Simulation summary

r2SCAN meta-GGA gives Fe14CoGa in Cmmm a mass per unit volume of 8.02 g/cm³, an energy above the convex hull of competing phases of 6 meV per atom, a cohesive energy of 4.62 eV atom⁻¹ and an electronic density of states at the Fermi level N(E_F) of 0.45 per eV per atom.

r2SCAN meta-GGA gives Mn₂PrGeSi in I4mm a mass per unit volume of 6.26 g/cm³, an energy above the convex hull of competing phases of 2 meV per atom and an electronic density of states at the Fermi level N(E_F) of 0.48 per eV per atom.

r2SCANh gives Zn16Si8O31S in P1 a mass per unit volume of 4.65 g/cm³ and an energy above the convex hull of competing phases of 53 meV per atom.

r2SCAN meta-GGA predicts that Ho₂Ba₃O₆ in I4/mmm has a mass per unit volume of 6.84 g/cm³ and an energy above the convex hull of competing phases of 43 meV per atom.

r2SCAN+U predicts that ZnNi₈Co₃P₈O₃₂ in P1 has a mass per unit volume of 4.33 g/cm³ and an energy above the convex hull of competing phases of 2 meV per atom.

r2SCAN+rVV10 gives Ge₂SiSe₆ in C2/c a mass per unit volume of 4.42 g/cm³, an energy above the convex hull of competing phases of 36 meV per atom and a cohesive energy of 3.57 eV atom⁻¹.

r2SCAN meta-GGA gives Al₇₂FeLa₂₃ in P6̄m2 a mass per unit volume of 4.06 g/cm³, an energy above the convex hull of competing phases of 41 meV per atom, a cohesive energy of 4.11 eV atom⁻¹ and an electronic density of states at the Fermi level N(E_F) of 0.33 per eV per atom.

HSE06 hybrid DFT predicts that β-Sn in I41/amd has a mass per unit volume of 7.23 g/cm³. When Sn (I41/amd) is measured, the density is 7.29 g/cm³ (white tin, 288 K).

r2SCAN meta-GGA gives Al₅AgSc in P4/mmm a mass per unit volume of 3.83 g/cm³, an energy above the convex hull of competing phases of 89 meV per atom, a cohesive energy of 3.75 eV atom⁻¹ and an electronic density of states at the Fermi level N(E_F) of 0.31 per eV per atom.

r2SCAN+U predicts that triplite-type Co₂PO₄F has a mass per unit volume of 4.32 g/cm³ and an energy above the convex hull of competing phases of -17 meV per atom.

r2SCAN+rVV10 gives Ge₄SiSe₆ in Cc a mass per unit volume of 4.37 g/cm³, an energy above the convex hull of competing phases of 131 meV per atom and a cohesive energy of 3.56 eV atom⁻¹.

r2SCAN meta-GGA predicts that beta-SrBr₂ in Fm3̄m has a mass per unit volume of 4.05 g/cm³ and a cohesive energy of 3.89 eV atom⁻¹. As measured, SrBr2 (P4/n) has a density of 4.22 g/cm³ (288 to 298 K) and a cohesive energy of 271.8 kcal/mol (298 K).